Computed values

When the (110) surface of Mg3PdZn (C2/m) (8.7 Å film) is calculated with DFT (r2SCAN), the mean nearest-neighbour distance is 2.672 Å, the z_max − z_min of the slab's atomic positions is 7.251 Å and the minimum nearest-neighbour distance is 2.614 Å.
When the Heusler NbNi2Sn (1 1 0) surface (film 6.5 angstroms in thickness) is calculated with DFT-LDA, the E_vac − E_F is 4.89 eV.
We ran hybrid DFT (HSE06) on CaPt2AlGe (No. 129) and found that its DOS near E_F (about ±0.4 eV) is 0.450 states/eV per atom, its elastic stiffness constant C11 is 124.0 GPa, its elastic stiffness constant C12 is 72.37 GPa, its elastic stiffness constant C13 is 117.7 GPa, its elastic stiffness constant C33 is 176.7 GPa and its elastic stiffness constant C44 is 42.88 GPa.
When Hg6SeTe5 (No. 6) is calculated with DFT (PBEsol), the a-axis lattice constant is 7.889 Å, the cell length b is 4.565 Å and the c-axis lattice parameter is 11.16 Å.
When the ordered In0.6Al0.4Sb (1 0 0) surface (No. 119) (film 9.0 angstroms in thickness) is calculated with DFT (PBEsol), the computed energy band gap is 0.65 eV.
We ran PET-OMat-S (machine-learned potential) on Sc5Sb2P2Se (No. 12) and found that its V/N is 21.8 Å^3/atom.
We ran MACE-MPA-0 (machine-learned potential) on Fe2CoPd3Ni2 (No. 160) and found that its compression modulus is 170 GPa.
We ran hybrid DFT (HSE06) on the ordered CoNiGe0.5Si1.5 (1 1 0) surface (No. 42) (film 11.0 angstroms in thickness) and found that its magnetic moment per atom is 0.26 μB per atom.
We ran PBEsol+DMFT on TiGaAl (No. 141) and found that its max. long-lived d moment (PM state) is 0.103 μB, its max. instantaneous d moment is 1.643 μB and its quasi-particle mass in units of the bare band mass is 1.139.
When an Ag-on-Pd substitution (site 1 of 4) in Pd9Al2Bi (No. 123) (substitution level 1/36) is calculated with DFT (PBEsol), the DOS near E_F (about ±0.4 eV) is 0.549 states/eV per atom.
When a Mg-on-Si substitution in BaSi2 (No. 212) (substitution level 1/16) is calculated with DFT (PBEsol), the substitution energy is 0.64 eV.
We ran optPBE-vdW on Sc2Ge2Te5 (No. 8) and found that its harmonic mean of the directional hole effective masses is 0.212 m0.
When the Ba4PdCuZn2 (11-20) surface (No. 187) (film 11.2 angstroms in thickness) is calculated with DFT (PBEsol), the E_vac − E_F is 2.64 eV.
When the (100) surface of Cs3AgF4 (Immm) (4.0 Å film) is calculated with DFT (r2SCAN), the surface formation energy is 0.19 J/m^2.
We ran rVV10 on the neutral vacancy (site 2 of 4) in Se (No. 19) (pure-element reservoirs, 32-atom supercell) and found that its E_form is 0.20 eV.
We ran SOGGA on a Pt-on-Li substitution (next to 1 As, 3 Li and 2 Sb) in ordered CsLi2As0.5Sb0.5 (No. 25) (substitution level 1/16) (remark: doubtful) and found that its net spin magnetic moment per cell is 0.500 μB and its highest spin magnetic moment among all atomic sites is 0.128 μB.